Calculated properties

Task: estimate the MACE-MPA-0 (machine-learned potential) result for SnGe₃Pb₆ [I4̄m2, No. 119].
Answer: polycrystalline shear modulus in the Voigt-Reuss-Hill approximation 7.94 GPa, Young's modulus (Voigt–Reuss–Hill average) 21.93 GPa, C11 43.13 GPa, C12 21.02 GPa, C13 26.96 GPa and C33 41.35 GPa

Task: estimate the PET-OMat-S (machine-learned potential) result for ThCs₂Br₆ [P3̄m1, No. 164].
Answer: polycrystalline shear modulus in the Voigt-Reuss-Hill approximation 2.71 GPa, Young's modulus (Voigt–Reuss–Hill average) 7.25 GPa, C11 16.65 GPa, C12 5.77 GPa, C13 3.58 GPa and C33 10.38 GPa

Q: What does PET-OMAD-S (machine-learned potential) give for HfIrCu2 [P4/mmm]?
A: The polycrystalline shear modulus in the Voigt-Reuss-Hill approximation is 73.18 GPa, the Young's modulus (Voigt–Reuss–Hill average) is 193.5 GPa, the C11 is 278.8 GPa, the C12 is 178.5 GPa, the C13 is 116.6 GPa and the C33 is 260.9 GPa.

Task: estimate the PET-OMat-S (machine-learned potential) result for MoW₃NbC₅ [P3m1, No. 156].
Answer: polycrystalline shear modulus in the Voigt-Reuss-Hill approximation 227.3 GPa, Young's modulus (Voigt–Reuss–Hill average) 559.3 GPa, C11 625.0 GPa, C12 193.8 GPa, C13 163.3 GPa and C33 840.8 GPa

Task: estimate the PET-MAD-S 1.6 (machine-learned potential) result for PtRh₃Ir₂Ti₂ [Fmmm, No. 69].
Answer: polycrystalline shear modulus in the Voigt-Reuss-Hill approximation 145.6 GPa, Young's modulus (Voigt–Reuss–Hill average) 362.5 GPa, highest phonon frequency at q = 0 for the cell used in the calculation 249.1 cm-1, ΔE_mix vs. P4/mmm TiIrPt₂ and P4/mmm TiIrRh₂ -17.41 meV per atom, polycrystalline Poisson's ratio ν (Hill average) 0.245 and speed of sound (longitudinal, polycrystalline) 5.483 km/s

Q: What does MACE-MPA-0 (machine-learned potential) give for Mn2NiAl3 [P4/mmm]?
A: The polycrystalline shear modulus in the Voigt-Reuss-Hill approximation is 74.72 GPa, the Young's modulus (Voigt–Reuss–Hill average) is 189.8 GPa, the C11 is 239.8 GPa, the C12 is 77.61 GPa, the C13 is 115.4 GPa and the C33 is 156.3 GPa.

Q: What does DFT (PBEsol) give for Sn6SSe4Te [P3m1]?
A: The polycrystalline shear modulus in the Voigt-Reuss-Hill approximation is 31.21 GPa, the Young's modulus (Voigt–Reuss–Hill average) is 78.73 GPa, the C11 is 95.74 GPa, the C12 is 28.07 GPa, the C13 is 42.58 GPa and the C33 is 77.07 GPa.

Task: estimate the MACE-MPA-0 (machine-learned potential) result for CuMn₂Ge [P4/mmm, No. 123].
Answer: polycrystalline shear modulus in the Voigt-Reuss-Hill approximation 63.89 GPa, Young's modulus (Voigt–Reuss–Hill average) 164.3 GPa, C11 182.3 GPa, C12 97.12 GPa, C13 104.5 GPa and C33 173.5 GPa

Q: What does PET-OMAD-S (machine-learned potential) give for Cu₂Ba₂STeSe [Cm, No. 8]?
A: The polycrystalline shear modulus in the Voigt-Reuss-Hill approximation is 20.22 GPa, the Young's modulus (Voigt–Reuss–Hill average) is 52.87 GPa, the highest phonon frequency at q = 0 for the cell used in the calculation is 267.6 cm-1, the ΔE_mix vs. C2/m Ba₂Cu₂SSe₂ and C2/m Ba₂Cu₂STe₂ is 4.991 meV per atom, the polycrystalline Poisson's ratio ν (Hill average) is 0.307 and the speed of sound (longitudinal, polycrystalline) is 3.468 km/s.

Task: estimate the PET-OMAD-S (machine-learned potential) result for AlInPt₂Zn₄ [P6̄m2, No. 187].
Answer: polycrystalline shear modulus in the Voigt-Reuss-Hill approximation 28.82 GPa, Young's modulus (Voigt–Reuss–Hill average) 80.16 GPa, C11 189.4 GPa, C12 142.3 GPa, C13 59.95 GPa and C33 205.6 GPa

Q: What does DFT (PBEsol) give for Th3P4 [R-3m]?
A: The polycrystalline shear modulus in the Voigt-Reuss-Hill approximation is 23.66 GPa, the Young's modulus (Voigt–Reuss–Hill average) is 64.35 GPa, the C11 is 135.1 GPa, the C12 is 96.85 GPa, the C13 is 76.09 GPa and the C33 is 64.88 GPa.

Q: What does MACE-MPA-0 (machine-learned potential) give for Cu₄CsP₃ [R3̄m, No. 166]?
A: The polycrystalline shear modulus in the Voigt-Reuss-Hill approximation is 25.51 GPa, the Young's modulus (Voigt–Reuss–Hill average) is 66.28 GPa, the C11 is 95.47 GPa, the C12 is 42.16 GPa, the C13 is 28.15 GPa and the C33 is 107.0 GPa.